| compound | symmetry | case | theory | result |
|---|---|---|---|---|
| MgHg3As16 | P1 | temperature: 600, carriers: electrons, doping: 19 | AMSET, without screening, in r2SCAN with spin-orbit coupling | μe (AMSET, 600 K) 38 cm²/(V s); Seebeck coefficient calculated with AMSET at 600 K and an electron concentration of 10¹⁹ cm⁻³ -372 μV K⁻¹; maximum n-type power factor at 600 K (AMSET) 16.1 μW/(cm K²) |
| Tl₂SiTe₃ | P2₁/c, #14 | temperature: 600, bands: hse06, carriers: electrons, doping: 19 | AMSET without the carriers' screening of phonons (r2SCAN's bands fitted to HSE06's, with spin-orbit coupling) | μe (AMSET, 600 K) 14 cm²/(V s); second-best-axis μn at 600 K computed with AMSET 13 cm²/(V s); relative contribution of polar optical phonons to electron scattering in the pure crystal at 600 K 95 %; 1/τ_POP (electrons, pure crystal, 600 K) 185.7 per ps; AMSET carrier mobility at an n-type doping level of 10¹⁹ cm⁻³ and T = 600 K 13 cm²/(V s); AMSET n-type conductivity at 600 K for n = 10¹⁹ cm⁻³ 21 S/cm |
| Au₃AsS₃ | R3c, #161 | temperature: 600, carriers: electrons, doping: 19 | AMSET, without screening, in r2SCAN with spin-orbit coupling | μe (AMSET, 600 K) 101 cm²/(V s); Seebeck coefficient calculated with AMSET at 600 K and an electron concentration of 10¹⁹ cm⁻³ -440 μV K⁻¹; maximum n-type power factor at 600 K (AMSET) 50.5 μW/(cm K²) |
| Au₃TaTe₄ | P4̄3m, #215 | temperature: 600, bands: hse06, carriers: electrons, doping: 19 | AMSET without the carriers' screening of phonons (r2SCAN's bands fitted to HSE06's, with spin-orbit coupling) | μe (AMSET, 600 K) 6 cm²/(V s); second-best-axis μn at 600 K computed with AMSET 6 cm²/(V s); relative contribution of polar optical phonons to electron scattering in the pure crystal at 600 K 87 %; 1/τ_POP (electrons, pure crystal, 600 K) 81.6 per ps; AMSET carrier mobility at an n-type doping level of 10¹⁹ cm⁻³ and T = 600 K 4 cm²/(V s); AMSET n-type conductivity at 600 K for n = 10¹⁹ cm⁻³ 7 S/cm |
| In₅As₃Se₃ | Pmm2, #25 | - | AMSET without the carriers' screening of phonons (r2SCAN's bands fitted to HSE06's, with spin-orbit coupling) | μe (AMSET, 600 K) 277 cm²/(V s); maximum n-type power factor at 600 K (AMSET) 4.7 μW/(cm K²); Seebeck coefficient calculated with AMSET at 600 K and an electron concentration of 10¹⁹ cm⁻³ -122 μV K⁻¹; peak dimensionless figure of merit for electron carriers at 600 K with an assumed phonon thermal conductivity κph 0.24; second-best-axis μn at 600 K computed with AMSET 269 cm²/(V s); 1/τ_POP (electrons, pure crystal, 600 K) 56.5 per ps |
| sulvanite-type Cu₃VTe₄ | - | temperature: 600, bands: hse06, carriers: electrons, doping: 19 | AMSET without the carriers' screening of phonons (r2SCAN's bands fitted to HSE06's, with spin-orbit coupling) | μe (AMSET, 600 K) 30 cm²/(V s); second-best-axis μn at 600 K computed with AMSET 30 cm²/(V s); relative contribution of polar optical phonons to electron scattering in the pure crystal at 600 K 90 %; 1/τ_POP (electrons, pure crystal, 600 K) 41.1 per ps; AMSET carrier mobility at an n-type doping level of 10¹⁹ cm⁻³ and T = 600 K 20 cm²/(V s); AMSET n-type conductivity at 600 K for n = 10¹⁹ cm⁻³ 32 S/cm |
| CsInSb₄ | C2, #5 | temperature: 600, bands: hse06, carriers: electrons, doping: 19 | AMSET without the carriers' screening of phonons (r2SCAN's bands fitted to HSE06's, with spin-orbit coupling) | μe (AMSET, 600 K) 41 cm²/(V s); second-best-axis μn at 600 K computed with AMSET 36 cm²/(V s); relative contribution of polar optical phonons to electron scattering in the pure crystal at 600 K 86 %; 1/τ_POP (electrons, pure crystal, 600 K) 84.5 per ps; AMSET carrier mobility at an n-type doping level of 10¹⁹ cm⁻³ and T = 600 K 33 cm²/(V s); AMSET n-type conductivity at 600 K for n = 10¹⁹ cm⁻³ 53 S/cm |
| Ag2Ga2TeS3 | C2 | - | AMSET without the carriers' screening of phonons (r2SCAN's bands fitted to HSE06's, with spin-orbit coupling) | μe (AMSET, 600 K) 123 cm²/(V s); maximum n-type power factor at 600 K (AMSET) 4.8 μW/(cm K²); Seebeck coefficient calculated with AMSET at 600 K and an electron concentration of 10¹⁹ cm⁻³ -177 μV K⁻¹; peak dimensionless figure of merit for electron carriers at 600 K with an assumed phonon thermal conductivity κph 0.24; second-best-axis μn at 600 K computed with AMSET 120 cm²/(V s); 1/τ_POP (electrons, pure crystal, 600 K) 70.8 per ps |
| Hg₂GeTe₄ | I4̄, #82 | temperature: 600, bands: hse06, carriers: electrons, doping: 19 | AMSET without the carriers' screening of phonons (r2SCAN's bands fitted to HSE06's, with spin-orbit coupling) | μe (AMSET, 600 K) 315 cm²/(V s); second-best-axis μn at 600 K computed with AMSET 320 cm²/(V s); relative contribution of polar optical phonons to electron scattering in the pure crystal at 600 K 94 %; 1/τ_POP (electrons, pure crystal, 600 K) 41.0 per ps; AMSET carrier mobility at an n-type doping level of 10¹⁹ cm⁻³ and T = 600 K 176 cm²/(V s); AMSET n-type conductivity at 600 K for n = 10¹⁹ cm⁻³ 283 S/cm |
| stannite-type Cu₂HgGeS₄ | - | - | AMSET without the carriers' screening of phonons (r2SCAN's bands fitted to HSE06's, with spin-orbit coupling) | μe (AMSET, 600 K) 153 cm²/(V s); maximum n-type power factor at 600 K (AMSET) 5.7 μW/(cm K²); Seebeck coefficient calculated with AMSET at 600 K and an electron concentration of 10¹⁹ cm⁻³ -170 μV K⁻¹; peak dimensionless figure of merit for electron carriers at 600 K with an assumed phonon thermal conductivity κph 0.27; second-best-axis μn at 600 K computed with AMSET 151 cm²/(V s); 1/τ_POP (electrons, pure crystal, 600 K) 59.7 per ps |
| HgSe₄ | P3₁21, #152 | temperature: 600, bands: hse06, carriers: electrons, doping: 19 | AMSET without the carriers' screening of phonons (r2SCAN's bands fitted to HSE06's, with spin-orbit coupling) | μe (AMSET, 600 K) 9 cm²/(V s); second-best-axis μn at 600 K computed with AMSET 8 cm²/(V s); relative contribution of polar optical phonons to electron scattering in the pure crystal at 600 K 86 %; 1/τ_POP (electrons, pure crystal, 600 K) 141.8 per ps; AMSET carrier mobility at an n-type doping level of 10¹⁹ cm⁻³ and T = 600 K 8 cm²/(V s); AMSET n-type conductivity at 600 K for n = 10¹⁹ cm⁻³ 13 S/cm |
| AgAuSiSe3 | Cc | temperature: 600, bands: hse06, carriers: electrons, doping: 19 | AMSET without the carriers' screening of phonons (r2SCAN's bands fitted to HSE06's, with spin-orbit coupling) | μe (AMSET, 600 K) 24 cm²/(V s); second-best-axis μn at 600 K computed with AMSET 16 cm²/(V s); relative contribution of polar optical phonons to electron scattering in the pure crystal at 600 K 90 %; 1/τ_POP (electrons, pure crystal, 600 K) 114.5 per ps; AMSET carrier mobility at an n-type doping level of 10¹⁹ cm⁻³ and T = 600 K 20 cm²/(V s); AMSET n-type conductivity at 600 K for n = 10¹⁹ cm⁻³ 32 S/cm |